Computed values

At the r2SCAN+D3(BJ)+SOC level, WTaS3Se (P3m1, No. 156) shows a density of electronic states g(E) within roughly 0.2 eV on either side of the Fermi level of 0.369 states/eV per atom.